Calculated properties

According to HSE12s, SrCO₃ (R3m, #160) (ε_[11̄00] = -1%, uniaxial) has a frequency of the lowest Γ-point optical mode (negative values denote imaginary frequencies) of 99.78 cm-1.